First-principles data

Calculations on an O atom (bonded to 4 In; 3.52 Å from the defect) at interstitial H (charge +1; as a hydroxyl; nearest metals Zn at 2.4 Å, Zn at 2.4 Å, In at 2.7 Å, In at 2.7 Å and In at 2.7 Å) in amorphous InGaZnO4 of low density (5.24 g/cm³) with LAK on r²SCAN geometries (remark: such values missed their lab check; a learned potential made the glass; the sign means little, as η is near 1) yield an electric quadrupole coupling constant C_Q of the O-17 nucleus of -1.61 MHz.